DD-PBE0 on HSE06 geometries predicts that the complex formed by a germanium atom occupying an aluminum lattice site and a missing aluminum atom in wurtzite aluminium nitride (P6$_3$mc) (charge +1, spin 3/2, about Cs symmetry, nucleus: N with 1 Ge at 1.81 Å and 2 Al at 1.85 Å, 3.41 Å from the atom with the most spin) has an isotropic ¹⁴N hyperfine coupling a of 6.12 MHz, an axial ¹⁴N hyperfine coupling b (A∥ = a + 2b) of 2.59 MHz, a quadrupole coupling eQVzz/h of ¹⁴N of 1.94 MHz and a net spin on the atom (in its Voronoi cell) of 0.157 electrons.
PBEsol on HSE06 geometries gives the complex formed by a lithium atom occupying a gallium lattice site and an oxygen atom occupying a nitrogen lattice site in wurtzite gallium(III) nitride (P6$_3$mc) (charge 0, spin 1/2, about Cs symmetry, nucleus: N with 4 Ga at 1.95 Å, 3.0 Å from the atom with the most spin) an isotropic ¹⁴N hyperfine coupling a of 2.45 MHz, an axial ¹⁴N hyperfine coupling b (A∥ = a + 2b) of 2.76 MHz, a quadrupole coupling eQVzz/h of ¹⁴N of 0.30 MHz and a net spin on the atom (in its Voronoi cell) of 0.052 electrons.
PBEsol on HSE06 geometries gives rhodium at an interstitial site in beta-trisilicon tetranitride (P6$_3$/m) (charge -2, spin 1/2, about C3h symmetry, nucleus: N with 3 Si at 1.71 to 1.77 Å, 2.96 Å from the atom with the most spin, mean of 6 alike) (remark: this charge is never the stable one) an isotropic ¹⁴N hyperfine coupling a of 9.81 MHz, an axial ¹⁴N hyperfine coupling b (A∥ = a + 2b) of 1.43 MHz, a quadrupole coupling eQVzz/h of ¹⁴N of -2.02 MHz and a net spin on the atom (in its Voronoi cell) of 0.036 electrons.